Relaxed structures from a DFT study of F on O's site next to La on Hf's site in HfSiO4 (I41/amd)

They can include metastable forms, forms that only their symmetry keeps from distorting, and reference structures, such as a clean host or a free molecule. Many lattices were held, and may come from another functional. Learned potentials proposed many of the starting structures, and made any amorphous part.

A supercell with the defect (1 F, 29 Hf, 1 La, 119 O and 30 Si atoms, charge -1, net moment 1 μB), relaxed in HSE06:
180
Lattice="9.8718 3.2906 8.9562 3.2906 -9.8718 -8.9562 -3.2906 9.8718 -8.9562" pbc="T T T"
O -0.009 0.431 -16.753
Si -0.014 1.646 -15.675
O 1.218 -1.649 -15.267
O 1.192 1.645 -14.59
Hf 3.262 1.636 -14.197
O 3.278 -0.436 -13.782
O -0.026 3.72 -13.099
Si 3.314 -1.637 -12.69
Hf -0.05 1.651 -12.692
O 2.087 -4.918 -12.272
O 4.306 1.642 -12.315
O 1.942 1.66 -12.226
O 2.096 -1.641 -11.614
O 4.529 -1.604 -11.603
Si 3.29 -4.933 -11.182
Si 3.173 1.65 -11.179
Hf -0.005 4.928 -11.196
O -0.038 0.431 -10.771
O -0.058 2.865 -10.771
O 6.577 0.316 -10.643
O 6.587 2.9 -10.624
O 3.288 -6.148 -10.104
O 3.298 -3.714 -10.11
O 3.246 0.44 -10.097
O 3.257 2.86 -10.087
Hf 3.286 -8.227 -9.702
Hf 3.289 -1.627 -9.696
Si -0.019 1.649 -9.697
Si 6.58 1.609 -9.655
Hf 3.289 4.937 -9.686
O 5.364 -1.717 -9.257
O 1.222 -1.635 -9.312
O -1.22 4.945 -9.286
O 1.201 4.916 -9.3
O 5.367 4.964 -9.284
O 5.358 -4.971 -8.592
O 5.359 1.624 -8.578
O 7.804 1.61 -8.583
O 1.202 1.668 -8.623
O -1.204 8.202 -8.636
Hf 3.286 -4.935 -8.2
Si 6.585 -1.676 -8.186
Hf 3.286 1.699 -8.186
Si -0.001 4.929 -8.209
Si 6.579 4.936 -8.206
O 3.275 6.161 -7.896
O 3.294 -7.012 -7.796
O 3.28 -2.856 -7.8
O 3.3 -0.418 -7.799
O 3.292 3.785 -7.76
O 6.592 -2.884 -7.104
O 6.584 -0.449 -7.127
O -0.019 3.717 -7.128
O 6.589 3.714 -7.134
O 0.022 6.143 -7.13
O 6.561 6.145 -7.117
Hf 6.579 -4.957 -6.695
Si 3.302 -1.637 -6.727
Hf -0.004 1.646 -6.718
Hf 6.584 1.641 -6.71
Si 3.285 5.062 -6.673
Hf 0.015 8.224 -6.734
O 2.057 8.227 -6.352
O 4.528 8.221 -6.36
O 2.073 -4.951 -6.308
O 4.499 -4.932 -6.295
O 2.076 1.648 -6.302
O 4.506 1.648 -6.29
O 8.662 1.651 -6.296
O 4.525 -1.657 -5.657
O 8.664 -1.61 -5.652
O 2.097 -1.644 -5.641
O 2.054 4.856 -5.607
O 4.516 4.857 -5.607
O 8.637 4.939 -5.647
Si 3.293 7.651 -5.433
Si 3.281 -4.942 -5.224
Hf 6.601 -1.653 -5.229
Si 3.289 1.624 -5.222
Si 9.881 1.661 -5.227
Hf 0.008 4.93 -5.215
Hf 6.559 4.932 -5.222
O 6.568 -6.149 -4.821
O 6.591 -3.726 -4.796
O 0.01 0.434 -4.826
O 6.584 0.429 -4.815
O -0.019 2.856 -4.804
O 6.59 2.857 -4.811
O 0.048 7.009 -4.801
O 6.535 7.01 -4.8
F 3.301 9.123 -4.311
O 9.881 -3.609 -4.18
O 3.304 0.404 -4.154
O 3.292 -3.731 -4.147
O 9.887 0.456 -4.141
O 3.282 2.809 -4.116
O 9.87 2.871 -4.145
O 3.285 6.906 -3.971
Si 6.58 -4.946 -3.722
Hf 3.336 -1.663 -3.75
Hf 9.889 -1.608 -3.733
Si -0.005 1.636 -3.731
Si 6.586 1.642 -3.736
Hf 3.282 4.847 -3.686
Si 6.561 8.236 -3.734
O 1.343 -1.648 -3.285
O 5.395 -1.649 -3.345
O 7.818 -1.628 -3.338
O 1.218 4.909 -3.291
O 5.346 4.916 -3.295
O 7.764 4.95 -3.323
O 5.356 -4.957 -2.657
O 1.215 1.629 -2.658
O 5.37 1.644 -2.657
O 7.802 1.648 -2.659
O 7.777 8.227 -2.652
O 7.79 -4.94 -2.641
O 5.344 8.266 -2.65
Si 6.603 -1.644 -2.266
Hf 9.869 -4.935 -2.221
Hf 3.289 1.603 -2.236
Hf 9.883 1.659 -2.243
Si 6.565 4.944 -2.232
Hf 3.292 8.123 -2.159
O 3.33 -2.88 -1.828
O 9.885 -2.85 -1.838
O 3.325 -0.446 -1.829
O 9.895 -0.416 -1.829
O 3.284 3.675 -1.799
O 3.289 6.095 -1.748
O 6.589 -2.855 -1.196
O 6.591 -0.424 -1.2
O 6.585 3.729 -1.165
O 6.563 6.158 -1.152
O 6.618 10.305 -1.154
Si 3.303 -1.663 -0.757
Si 9.888 -1.64 -0.76
Hf 6.585 1.655 -0.768
Si 3.285 4.872 -0.701
Hf 6.588 8.236 -0.74
O 11.096 -4.901 -0.313
O 2.071 1.628 -0.35
O 4.499 1.636 -0.335
O 8.668 1.644 -0.343
O 4.515 8.156 -0.303
O 11.094 -1.657 0.327
O 4.514 -1.64 0.314
O 8.667 -1.63 0.302
O 8.647 4.932 0.345
O 4.504 4.884 0.364
Hf 6.588 -1.621 0.688
Si 3.278 1.633 0.74
Si 9.886 1.649 0.735
Hf 6.588 11.52 0.747
Hf 6.58 4.939 0.754
O 6.584 0.434 1.072
O 6.583 2.871 1.107
O 6.581 9.446 1.146
O 6.6 7.021 1.167
O 3.234 0.412 1.804
O 9.931 0.425 1.797
O 3.241 2.852 1.814
O 9.918 2.871 1.802
Hf 9.863 -1.642 2.222
Si 6.581 1.636 2.162
Si 6.593 8.244 2.237
O 7.793 4.958 2.647
O 5.37 4.965 2.653
O 5.289 1.627 3.133
O 7.873 1.628 3.132
O 7.809 8.273 3.311
Hf 9.898 1.643 3.708
Si 6.584 5.03 3.733
O 9.888 -0.436 4.126
O 6.584 3.886 4.858
La 6.579 1.603 5.199
O 8.851 1.64 5.587
O 8.665 4.937 6.32
Si 9.986 1.645 6.72
O 9.911 2.855 7.807
